Computed values

With DFT (r2SCAN), we obtain for yttrium trialuminide (P63/mmc, #194) a mean atomic volume of 19.3 Å^3/atom.
Calculations on the (210) pyrochlore lead pyrotantalate surface with r2SCAN+rVV10 (remark: perhaps lowered by a distortion) yield a surface formation energy of 1.13 J m⁻².
With DFT (r2SCAN), we obtain for GdGaAl22Ge6O48 (P1, #1) (remark: the magnetic order is undecided) a maximum local magnetic moment of 6.79 Bohr magnetons.
Calculations on Cs4Sb4TeSe4S3 (P-1) with r2SCAN+rVV10 yield a compression modulus of 18 GPa.
With HSEsol, we obtain for Mg2ZnO3 (Immm, #71) a mean atomic volume of 9.2 Å^3/atom.
With DFT (r2SCAN), we obtain for HfNi4Cd (F-43m, #216) a compression modulus of 186 GPa.
With DFT (r2SCAN), we obtain for Li5Hf13N16 (Pm, #6) a mean atomic volume of 11.0 Å^3/atom.
With DFT (r2SCAN), we obtain for BaTe2O6 (Cmcm, #63) an enthalpy of formation of -1.68 eV/atom.
Calculations on the (110) LiAuAl2 surface (Fm-3m, #225) with DFT (r2SCAN) yield a surface formation energy of 0.50 J m⁻².
Calculations on the (100) surface of Mn2Cu2In3 (Pnma) with DFT (r2SCAN) yield a surface formation energy of 1.00 J m⁻².
With r2SCAN+rVV10, we obtain for YBi6SbS12 (P21/m, #11) a compression modulus of 39 GPa.
Calculations on Ta8SbSe (P4mm, #99) with DFT (r2SCAN) yield a crystallographic density Dx of 14.18 g/cm^3, a cohesive energy (E_coh) of 7.06 eV/atom and a DOS(EF) of 0.719 per eV per atom.
Calculations on ordered Hf0.5Zr0.5O2 (Pban, #50) with DFT (r2SCAN) yield a crystallographic density Dx of 8.25 g/cm^3, an E_hull (compound itself excluded from the hull) of 38 meV atom⁻¹ and a cohesive energy (E_coh) of 7.64 eV/atom.
Calculations on Zn3Be13O16 (I-43m, #217) with DFT (r2SCAN) yield a crystallographic density Dx of 3.82 g/cm^3, an E_hull (compound itself excluded from the hull) of 96 meV atom⁻¹ and a cohesive energy (E_coh) of 5.71 eV/atom.
Calculations on Hf3WC4 (R-3m, #166) with DFT (r2SCAN) yield a crystallographic density Dx of 13.43 g/cm^3, an E_hull (compound itself excluded from the hull) of 67 meV atom⁻¹, a cohesive energy (E_coh) of 7.98 eV/atom and a DOS(EF) of 0.21 per eV per atom.
Calculations on the (100) surface of Mg9Ni4Cu5Sb9 (I-4m2) with DFT (r2SCAN) (remark: on (100), next to Ni) yield a DFT-r2SCAN energy of side-by-side H2 dissociation products of -0.42 eV.